an extra Ir atom in amorphous SiO2 of low density, charge -1, mean over cells' lowest sites by r²SCAN (remark: the glass is a bond-switching model) -> Bader charge on the Ir atom -0.78 e, total spin magnetic moment 0.0 μ_B
Al<sub>2</sub>O<sub>3</sub>(1-102) (α phase, clean surface), C atom (bonded to 3 H and Si; one of 3 alike) of intact adsorbed SiMe3Cl, coverage 0.82 per nm² by r²SCAN ΔSCF on r²SCAN+rVV10 geometries (remark: not checked against measurements; at best metastable, as a reacted form is lower) -> core-level shift (CLS) of C 1s relative to the C atom with 3 H and one Si as nearest neighbors in the free Me3SiCl molecule -0.35 eV, initial state contribution to the C 1s XPS shift relative to C bonded to 3 H and Si in SiMe3Cl vapour 0.64 eV, ΔE<sub>FS</sub>(C 1s) relative to C bonded to 3 H and Si in gaseous SiMe3Cl -0.99 eV
quartz (silicon dioxide) (P3<sub>2</sub>21, No. 154), As replacing Si paired with Sn replacing Si (AsSi–SnSi), charge 0, spin 1/2, about C1 symmetry, nucleus: As with 4 O at 1.74 to 1.83 Å, part of the defect and with the most spin by r²SCAN on HSE06 geometries (remark: this charge is never the stable one; the isotropic part lacks core polarization; in a test radical the isotropic part was over 25% off the all-electron value) -> ⁷⁵As isotropic hyperfine coupling constant a<sub>iso</sub> 4020 MHz, ⁷⁵As dipolar hyperfine coupling A<sub>dip</sub> (A∥ = A<sub>iso</sub> + 2A_dip) 93.8 MHz
HBr adsorbed on bare W-terminated WC(0001), coverage 1.14 per nm², reacted: split into Br (on W) and H (on W), 1 Br-H bond opened by rev-vdW-DF2 (remark: the same calculation in r2SCAN+rVV10 missed its lab check; other products may be lower) -> energy change on reactive adsorption of the gas-phase molecule (negative if exothermic) -3.49 eV
monoclinic hafnium dioxide, Lu replacing Hf paired with Cu at an interstitial site (Lu<sub>Hf</sub>–Cu<sub>i</sub>), charge -1, spin 1/2, about C1 symmetry, nucleus: O with 4 Hf at 2.08 to 2.30 Å and 1 Cu at 2.22 Å, 2.22 Å from the atom with the most spin by HSE (remark: this charge is never the stable one) -> N<sub>p</sub>↑ − N<sub>p</sub>↓ in the atom's PAW sphere 0.045 electrons
elemental silicon-I, substitutional Se atom paired with Ni at an interstitial site (Se<sub>Si</sub>–Ni<sub>i</sub>), net spin 0 μB at charge +2 and 1 μB at charge +1 by HISS -> configuration-coordinate difference ΔQ between the q = +2 and q = +1 equilibrium geometries 1.26 amu^½ Å, largest atom displacement on changing charge state, +2/+1 0.14 Å
4H-carborundum, Al replacing Si paired with F at an interstitial site (Al<sub>Si</sub>–F<sub>i</sub>), 4H polytype, charge 0, on the Si site with 4 C at 1.88 to 1.89 Å by r²SCAN -> C Bader charge (one atom, 2.0 Å from the defect center) -2.77 e, q<sub>Bader</sub>(C) averaged over 2 atoms 2.2 Å from the defect center -2.80 e, C Bader charge (one atom, 2.3 Å from the defect center) -1.52 e, Si Bader charge (one atom, 2.9 Å from the defect center) 2.74 e, q<sub>Bader</sub>(Si) averaged over 2 atoms 3.1 Å from the defect center 2.75 e, q<sub>Bader</sub>(Si) averaged over 2 atoms 3.2 Å from the defect center 2.75 e
amorphous Ta<sub>3</sub>N<sub>5</sub> network, reaction Ta-N + NH3 → Ta-NH2 + H-N of one molecule with one Ta-N bond, at one 2.06 Å bond picked as typical, with the attacked Ta bonded to 5 N, and the leaving N to 4 Ta at angles of 100°, 112° and 134° to the bond by r²SCAN on r²SCAN+rVV10 geometries (remark: barely checked against measurements; a learned potential made the glass; other bonds change too; probably about 0.2 eV too low, to judge by coupled cluster on molecules; the search is unsure in glasses with a metal; the attacked bond doesn't fully break) -> energy of the transition state with respect to the separated reactants (free molecule and glass) 2.60 eV
Ir(111) (clean), band of the symmetric C-H stretch of CH3 bonded to Ir (one mode per cell) at the reacting site before the step Me* → CH2* + H* (earlier: Me is adsorbed alone), 1.0 nm² cell by rev-vdW-DF2 -> mean length of the bonds involved in the stretch 1.100 Å
Cu(CH<sub>3</sub>NC(CH<sub>3</sub>)NCH<sub>2</sub>)(ads) → Cu(ads) + CH<sub>3</sub>NC(CH<sub>3</sub>)NCH<sub>2</sub>(ads) on η2-CuAl(001) (mixed Al/Cu termination, cell axes ordered b < c < a) by RPBE//rev-vdW-DF2 (remark: this method puts whole depositions too far uphill) -> ΔE<sub>rxn</sub> (species adsorbed separately) -0.32 eV
gaseous In(OMe), name: methoxoindium by G0W0@ωB97X-D3(BJ)//ωB97X-D3(BJ) -> BE of occupied level 1 (levels counted from the highest, degeneracies grouped) 8.9 eV
cubic Au (gold) (Fm-3m, No. 225), He interstitial at the (111) intrinsic stacking fault by r²SCAN (VASP) -> Bader charge on He at the most stable fault site -0.1 e, closest helium–gold contact at the energetically preferred site inside the fault 2.162 Å, Bader charge of He far from the fault -0.1 e, shortest nearest-neighbour distance d(He–Au) at a site remote from the fault 2.329 Å, ΔV<sub>rel</sub> at a site remote from the fault plane 15.2 Å3
cubic InP (indium(III) phosphide) (F-43m, No. 216), P-site C at the 90° In-core Shockley partial, Burgers vector 1/6⟨112⟩, line along ⟨110⟩, glide plane (111), core structure: glide set, with the double-period reconstruction, one defect per 16.7 Å of line by r²SCAN -> shortest interatomic distance from C in the bulk crystal (charge state -1) 2.22 Å, Löwdin charge of C in the bulk, charge state -1 -0.84 e
cubic W (wolfram) (Im-3m, No. 229), substrate-free layer, 4.94 nm thick, parallel to the (110) plane, 22 atomic layers by r²SCAN (remark: not checked against measurements) -> formation energy per atom relative to the parent bulk crystal at 0 K 0.143 eV per atom, surface excess energy based on nominal area at 0 K 3.54 J/m2
a Si dangling bond (backed by three O) near the interface of SiO2 on Si(001) (model 2), 2.6 Å into the amorphous SiO2 from interface 1, total charge 0, reaction: Si• + NH3 → Si-NH2 + H by HISS + transition-state theory with a kT/h prefactor (remark: one path at one site in one model; the bonds that change differ from those named; the released atom ends up bonded, not free; only one step of a longer route, starting from an intermediate; not checked against measurements) -> base-10 logarithm of the reverse rate constant (s⁻¹) including zero-point energy at 125 °C -1.0, base-10 logarithm of the reverse rate constant (s⁻¹) including zero-point energy at 400 °C 4.9
β-Si3N4(0001) with 6.0 NH2 and 6.0 NH per nm², C atom (in a molecule with no bond to the surface; bonded to 3 C and Ru; one of 2 alike) of intact adsorbed Ru(EtCp)2, coverage 0.67 per nm² by HSE06 ΔSCF on r²SCAN+rVV10 geometries (remark: not checked against measurements) -> core-level C 1s binding-energy shift (relative to C bonded to 3 C and Ru in gaseous Ru(EtCp)2) -0.87 eV
rhombohedral LaAlO3 (R-3c), Mg on Al's site next to Sr on La's site, in its lowest form at each charge by HSE (remark: rough, as the host's stress is far from linear; the pair may not be bound; not checked against measurements) -> pressure coefficient of ε(0/-2) − E<sub>V</sub> -13 meV/GPa, rate of change with pressure of E<sub>C</sub> − E<sub>T</sub> for the (0/-2) level 4 meV/GPa
PtSSe (S-Pt-Se from the bottom) on SnS<sub>2</sub> bilayer in AbC AbC stacking, sites lettered from the bottom, anions in capitals, strained to a common lattice by HSE06 on r²SCAN+rVV10 geometries (remark: not checked against measurements) -> theoretical band gap E<sub>g</sub> 1.7 eV
amorphous GaZnO_x (Ga/Zn = 5/1), O atom (bonded to 2 Ga and 1 Zn at 1.81 to 2.09 Å), defect-free, quenched sample 8 by r²SCAN (remark: such values missed their lab check; a learned potential made the glass) -> nuclear quadrupole coupling constant C_Q of ¹⁷O 5.23 MHz, EFG tensor asymmetry 0.51
OH-terminated amorphous InGaZnO<sub>4</sub> (6.9 OH nm⁻²), band of the Ga-O stretch of OH bonded to Ga (the higher in wavenumber of 2 such; one mode per cell) at the reacting site before the step O-H* + Si(OEt)4 → O-Si(OEt)3* + EtOH, 1.2 nm² cell by r²SCAN+rVV10 (remark: such values missed their lab check in r2SCAN+rVV10; one small patch, and a learned potential made the glass) -> harmonic frequency 683 cm^-1, harmonic wavenumber after deuteration (H → D) 668 cm^-1
Ca-Ti co-doped wurtzite Al<sub>0.67</sub>Sc<sub>0.33</sub>N with 8.33% Ca and 8.33% Ti on the cation sites, stress-free, one quasi-random Al24Sc16Ti4Ca4N48 cell, single domain by DFT-LDA (remark: not checked against measurements) -> stiffness matrix element C11 273 GPa, stiffness matrix element C12 167 GPa, stiffness matrix element C13 141 GPa, stiffness matrix element C33 107 GPa, stiffness matrix element C44 105 GPa
hydroxylated rutile SnO2(110), with 4.7 terminal OH and 4.7 bridging OH per nm², reaction O-H* + GaCl3 → O-GaCl2* + HCl (first ligand exchange), 1.29 nm² cell by transition-state theory on r²SCAN+rVV10 (remark: this method missed its lab check on barriers; a lower path may exist; other bonds change too; sensitive to the slab's thickness; the products lie above the transition state) -> log10 of the rate constant in s⁻¹ from the adsorbed state at 100 °C -1.1, log10 of the rate constant in s⁻¹ from the adsorbed state at 200 °C 1.9, log10 of the rate constant in s⁻¹ from the adsorbed state at 300 °C 3.9, log10 of the rate constant in s⁻¹ from the adsorbed state at 400 °C 5.2
near-surface B out-diffusion in Cu(110), 1.8 B atoms/nm², from its most stable site 2.15 to 4.3 Å deep to that up to 2.15 Å deep by RPBE + harmonic transition-state theory on rescaled rev-vdW-DF2 geometries and vibrations (remark: not checked against measurements) -> log₁₀[k(200 °C)/s⁻¹] 8.4, log₁₀[k(300 °C)/s⁻¹] 9.3, log₁₀[k(400 °C)/s⁻¹] 9.9
adsorbed CH<sub>3</sub>CHCH<sub>2</sub>NCH<sub>3</sub> → adsorbed CH<sub>3</sub>CHCHNCH<sub>3</sub> + adsorbed H on θ-CuAl<sub>2</sub>(101) with Al/Cu termination by harmonic transition-state theory on r²SCAN+rVV10//rev-vdW-DF2 (remark: the same calculation in rev-vdW-DF2 missed its lab check on barriers) -> log10(k<sub>rev</sub>/s⁻¹) at 300 °C, per site at unit coverages 2.0